HfWZr2Si4 (Pm) was studied in PBE, where its density of states within about 0.2 eV of the Fermi level equals 0.483 states/eV per atom.

cubic dinickel silicide (Fm-3m) was studied in LDA, where its density of states within about 0.2 eV of the Fermi level equals 0.707 states/eV per atom and its mean Fermi velocity equals 4.381 10⁵ m/s.

Within SCAN, Ti3Mo2N5 (R-3m) is found to have a density of states within about 0.2 eV of the Fermi level of 0.470 states/eV per atom.

Within LDA, Pb3SiO (Pm-3m) (remark: doubtful) is found to have a density of states within about 0.2 eV of the Fermi level of 0.241 states/eV per atom.

hexagonal NbMoS4 (P-6m2) (-1% uniaxial strain along [1-100]) was studied in r2SCAN, where its density of states within about 0.2 eV of the Fermi level equals 0.413 states/eV per atom.

cubic IrCoAl2 (Fm-3m) was studied in PBE, where its density of states within about 0.2 eV of the Fermi level equals 0.416 states/eV per atom, its mean Fermi velocity equals 3.381 10⁵ m/s, its shear modulus (Hill average) equals 92.20 GPa, its Young's modulus (Hill average) equals 240.2 GPa, its elastic constant C11 equals 282.3 GPa and its elastic constant C12 equals 162.9 GPa.

Within PBE, orthorhombic WIrO4 (Cmmm) (-2.4% uniaxial strain along [010]) is found to have a density of states within about 0.2 eV of the Fermi level of 0.277 states/eV per atom.

Within PBEsol, rhombohedral ordered HgTe0.5S0.5 (R-3m) (on the lattice of Pb2TeS) is found to have a density of states within about 0.2 eV of the Fermi level of 0.668 states/eV per atom and a mean Fermi velocity of 4.370 10⁵ m/s.

Within LAK, rhombohedral ScAlSiO (R-3m) is found to have a density of states within about 0.2 eV of the Fermi level of 0.101 states/eV per atom.

Within LDA, Ni3Cu3Sn2 (R3m) is found to have a density of states within about 0.2 eV of the Fermi level of 0.451 states/eV per atom.

rhombohedral Mg2Ni3P (R-3m) (+1.5% uniaxial strain along [0001]) was studied in PBEsol, where its density of states within about 0.2 eV of the Fermi level equals 0.498 states/eV per atom, its energy relative to the unstrained cell equals 2.107 meV/atom and its uniaxial stress, positive in tension equals 3.685 GPa.

cubic cupric chloride (Fm-3m) was studied in LDA, where its density of states within about 0.2 eV of the Fermi level equals 1.489 states/eV per atom and its mean Fermi velocity equals 1.840 10⁵ m/s.

Within PBE+D3(BJ), trigonal platinum ditelluride (P-3m1) is found to have a density of states within about 0.2 eV of the Fermi level of 0.438 states/eV per atom.

Within r2SCAN, YScMn2O6 (P-3m1) is found to have a density of states within about 0.2 eV of the Fermi level of 0.055 states/eV per atom, a spin polarisation near the Fermi level of 100 % and a largest spin moment on one atom of 3.728 μB.

Within LDA, orthorhombic Ti3NiSi4 (Pmm2) (at 16 GPa) is found to have a density of states within about 0.2 eV of the Fermi level of 0.634 states/eV per atom.

L11 CuNi (R-3m) was studied in optB86b-vdW, where its density of states within about 0.2 eV of the Fermi level equals 0.839 states/eV per atom and its mean Fermi velocity equals 3.531 10⁵ m/s.